## Ti2HfCN2 in Imm2, -0.5% uniaxial strain along [100]
GGA-PBEsol results
volume per atom: 10 Å3/atom

## RbPbI2Br in Pmmm, at 1.5 GPa, started as Pmmm
GGA-PBEsol results
volume per atom: 40 Å3/atom

## ordered WS₁.₅Se₀.₅ in Pmm2
PBE+D3(BJ) results
mass per unit volume: 8.326 g/cc
mean nearest-neighbor separation: 2.428 angstrom
unit-cell edge length a: 3.185 angstrom
b-axis length: 12.34 angstrom
unit-cell parameter c: 5.512 angstrom

## Al₈AsPSb₆ in Amm2, [001]–[100] shear strain: +1.8%
GGA-PBEsol results
calculated energy band gap: 0.6 eV